We ran r²SCAN+rVV10 on polar orthorhombic (Pca21) Hf0.5Zr0.5O2 with Sn on 6.25% of the cation sites ((111) film at +2% biaxial strain, one quasi-random Hf15Zr15Sn2O64 cell) and found that its ECN(Sn) is 6.0, its average bond distance of Sn to its bonded neighbors is 2.094 angstrom, its ECN(Hf) is 6.6, its average bond distance of Hf to its bonded neighbors is 2.137 angstrom, its ECN(Zr) is 6.6 and its average bond distance of Zr to its bonded neighbors is 2.152 angstrom.